an O vacancy near the interface of amorphous HfO2 on amorphous Al2O3 (0.1 Å into the amorphous Al2O3 from interface 1, at a site bonded to 1 Al + 2 Hf) was studied in HSE06 (remark: one site in one model; this method missed its lab check), where its A_iso(27Al) of the atom with the highest spin population, q = +1 equals 476.5 MHz.